Computed values

formula & symmetry & system & functional & remark & result \\
\hline
C15 TaV$_2$ & Fd$\bar{3}$m & - & WC & - & energy of formation -0.1 eV/atom \\
cesium rubidium technetium oxide (CsRb$_2$TcO$_4$) & I$\bar{4}$ & - & HSE06 & - & density 4.199 g/cm³; mean distance to the nearest neighbour 2.201 Å; lattice constant a 6.420 Å; lattice constant c 8.938 Å \\
Rh-Pt compound RhPt$_3$ & Pm$\bar{3}$m & (001) plane strained biaxially by +1.2% & PET-OMat-S (machine-learned potential) & without LO-TO splitting & top optical phonon 194 cm-1 \\
A15 Nb$_3$Au & - & - & HSE06 & - & energy of formation -0.1 eV/atom \\
Gd3S2F4 & I4/mmm & - & SevenNet-0 (machine-learned potential) & - & volume 16 Å³/atom \\
Sr-Ag-Pt compound SrAg$_2$Pt & Cmcm & lattice parameters set to SrMg$_2$Pt values & GGA-PBEsol & - & density of states within about 0.2 eV of the Fermi level 0.350 states/eV per atom \\
Mn-Ni compound MnNi$_5$ & C2/m & - & GGA-PBEsol & - & density of states within about 0.2 eV of the Fermi level 1.354 states/eV per atom; spin polarisation near the Fermi level -28.46 %; largest spin moment on one atom 2.768 μB \\
AgAlS$_2$O$_8$ & C2/m & - & MACE-MPA-0 (machine-learned potential) & - & energy of formation -1.7 eV/atom \\
potassium thallium tantalum selenide (KTl$_2$TaSe$_4$) & I$\bar{4}$2m & - & r²SCAN & - & volume 32 Å³/atom \\
BiHfZr2N4 & P2/m & - & HSE06 & - & energy of formation -0.9 eV/atom \\
silver aluminum boride (Ag$_3$AlB$_8$) & P6/mmm & - & PET-MAD-S 1.6 (machine-learned potential) & - & lowest optical phonon at the zone centre (negative if imaginary) -72.34 cm⁻¹ \\
Zr$_3$Ge$_2$SiN$_8$ & R3m & - & r²SCAN & - & density of states within about 0.4 eV of the Fermi level 0.103 states/eV per atom \\